Computed values

Ag2V2O7 (C2/m) | r²SCAN | elastic constant (C11) 36.6 GPa | elastic constant (C12) 33.4 GPa | elastic constant (C13) 43.2 GPa | elastic constant (C22) 140 GPa | elastic constant (C23) 82.7 GPa | elastic constant (C33) 105 GPa
Mn2Ga5 (P4/mbm) | r²SCAN | electrons per atom (filled shells, Mn 3d) 5.8 | band centre from the Fermi level (filled shells, Mn 3d) -2.40 eV | electrons per atom (filled shells, Ga 4s) 1.0 | band centre from the Fermi level (filled shells, Ga 4s) -6.99 eV | electrons per atom (filled shells, Ga 4p) 2.2 | band centre from the Fermi level (filled shells, Ga 4p) -4.21 eV
ScPdGa4 (Cmcm) | r²SCAN | absorption of a small sphere in water (400 to 700 nm) 11 μm²/μm³ | absorption of a small sphere in water (700 to 1350 nm) 3.7 μm²/μm³
Zn3GaAl (No. 12) | r²SCAN | unscreened plasma energy of free electrons 6.99 eV | least unscreened plasma energy over polarisations 6.77 eV | lowest plasmon 13.46 eV | plasmonic quality −ε1/ε2 at 633 nm 1.1 | sunlight absorbed by an opaque piece 17 % | daylight through a 10 nm film 9 %
Tutton salt Rb2Mn(SeO4)2·6H2O | HSE06 | computed least direct gap 4.23 eV
Fe3Ni5 (No. 65) | r²SCAN | log moment slope with log volume 0.40 | hydrostatic bulk modulus 205 GPa
Y2Ni3IrP4 (No. 115) | r²SCAN (remark: metallic, and in good metals electrons carry most of the heat) | bulk over shear modulus 2.81 | longitudinal sound speed 5.65 km/s | transverse sound speed 2.78 km/s | mean sound speed 3.12 km/s | Debye temperature 379 K | minimum lattice thermal conductivity 1.0 W/(m K)
Y2MgGeO6 (No. 148) | r²SCAN | electron mass (in the ab plane) 3.1 m_e | electron mass (along c) 0.96 m_e